Simulation summary

* Na<sub>2</sub>AgCl<sub>3</sub> (Immm), +2% biaxial strain in the (001) plane, other dimensions held: r2SCAN+rVV10 strain energy 4.113 meV atom⁻¹, average in-plane stress (tensile positive) 1.473 GPa
* InGa3P2As2 (R3m), +2.25% shear strain between [0001] and [1-100]: GGA-PBEsol strain energy 1.296 meV atom⁻¹, shear stress component 0.819 GPa
* Sc<sub>3</sub>In<sub>2</sub>GaN<sub>6</sub> (P3m1), +3.38% shear strain between [1-100] and [0001]: r²SCAN strain energy 2.747 meV atom⁻¹, shear stress component 1.818 GPa
* SiC (Cmmm), +6.75% shear strain between [010] and [100]: r2SCAN+D3(BJ) strain energy 3.088 meV atom⁻¹, shear stress component 1.091 GPa
* ScIn<sub>2</sub>AlN<sub>4</sub> (R-3m), +1.2% biaxial strain in the (0001) plane: DFT-LDA strain energy 4.461 meV atom⁻¹, average in-plane stress (tensile positive) 5.593 GPa
* Pb3O4 (Pbam), +1.5% biaxial strain in the (100) plane: PET-OMat-S (machine-learned potential) strain energy 2.920 meV atom⁻¹, average in-plane stress (tensile positive) 1.680 GPa
* Li<sub>3</sub>Tl<sub>2</sub>Br<sub>5</sub> (C2/m), +1% biaxial strain in the (001) plane: GGA-PBEsol strain energy 0.640 meV atom⁻¹, average in-plane stress (tensile positive) 0.378 GPa
* palmierite-type Ba<sub>3</sub>Nb<sub>2</sub>O<sub>8</sub>, -1% biaxial strain in the (10-10) plane: r2SCAN+rVV10 strain energy 1.656 meV atom⁻¹, average in-plane stress (tensile positive) -1.565 GPa
* MnAl (Pm-3m), +2% biaxial strain in the (111) plane: SevenNet-l3i5 (machine-learned potential) strain energy 7.380 meV atom⁻¹, average in-plane stress (tensile positive) 4.364 GPa
* La<sub>3</sub>Bi<sub>6</sub>SbAs<sub>2</sub> (C2/m), +0.5% biaxial strain in the (010) plane: PET-OMat-S (machine-learned potential) (remark: doubtful: it relaxed to a cell whose proportions differ from the given one's by over 8%) strain energy 0.559 meV atom⁻¹, average in-plane stress (tensile positive) 0.577 GPa
* Mg3BN3 (P4/mmm), -2% biaxial strain in the (001) plane: DFT-LDA strain energy 8.430 meV atom⁻¹, average in-plane stress (tensile positive) -6.735 GPa
* cooperite (PtS), -0.8% biaxial strain in the (110) plane: r²SCAN strain energy 1.136 meV atom⁻¹, average in-plane stress (tensile positive) -1.214 GPa
* zircon-type LuVO<sub>4</sub> (I4<sub>1</sub>/amd), -1% uniaxial strain along [110]: r²SCAN strain energy 0.323 meV atom⁻¹, uniaxial normal stress (compression negative) -0.805 GPa
* Cs2KZrOH5 (I4mm), -0.5% uniaxial strain along [100]: r²SCAN strain energy 0.050 meV atom⁻¹, uniaxial normal stress (compression negative) -0.159 GPa
* PbNb2O6 (C2/m), -1.5% biaxial strain in the (001) plane: r²SCAN strain energy 4.049 meV atom⁻¹, average in-plane stress (tensile positive) -2.905 GPa
* BaPb<sub>3</sub>O<sub>4</sub> (I4mm), +1.5% uniaxial strain along [100], other dimensions held: SevenNet-0 (machine-learned potential) strain energy 1.485 meV atom⁻¹, uniaxial normal stress (compression negative) 1.481 GPa
* Cu<sub>2</sub>HgTiSSe<sub>3</sub> (Cm), +1.5% shear strain between [001] and [010]: r²SCAN strain energy 0.264 meV atom⁻¹, shear stress component 0.252 GPa
* AgGaCl<sub>3</sub>Br (P1), +2% uniaxial strain along [100]: GGA-PBEsol strain energy 0.185 meV atom⁻¹, uniaxial normal stress (compression negative) 0.096 GPa
* InAl4AsSb4 (R3m), +1.5% uniaxial strain along [11-20]: SOGGA strain energy 1.269 meV atom⁻¹, uniaxial normal stress (compression negative) 0.980 GPa
* InGa<sub>6</sub>P<sub>7</sub> (Imm2), +0.8% biaxial strain in the (001) plane: r²SCAN strain energy 1.160 meV atom⁻¹, average in-plane stress (tensile positive) 1.097 GPa
* In2AlAsSb2 (P3m1), +2% biaxial strain in the (0001) plane, other dimensions held: HSE strain energy 9.256 meV atom⁻¹, average in-plane stress (tensile positive) 2.300 GPa
* tetragonal PdO, +3% uniaxial strain along [001]: GGA-PBEsol strain energy 5.783 meV atom⁻¹, uniaxial normal stress (compression negative) 5.244 GPa
* GeSi8C (R3m), +0.5% biaxial strain in the (10-10) plane: HSE strain energy 0.629 meV atom⁻¹, average in-plane stress (tensile positive) 1.114 GPa
* Ti<sub>2</sub>Sn<sub>3</sub>S<sub>7</sub>Se<sub>3</sub> (P3m1), -0.75% uniaxial strain along [11-20]: PET-OMAD-S+D3(BJ) (machine-learned potential) (remark: doubtful) strain energy 0.389 meV atom⁻¹, uniaxial normal stress (compression negative) -0.861 GPa